According to MACE-MPA-0 (machine-learned potential), Pb6Se2SBr6 in C2/m (remark: doubtful: it includes the strain energy of another functional's geometry) has a Pb2SeBr2–Pb2SBr2 mixing energy (R-3m endmembers as reference) of -0.017 meV atom⁻¹.